| compound | symmetry | method | atomic volume [Å^3/atom] |
|---|---|---|---|
| monoclinic Ni3PtTi | Cm, no. 8 | SevenNet-l3i5 (machine-learned potential) | 12.6 |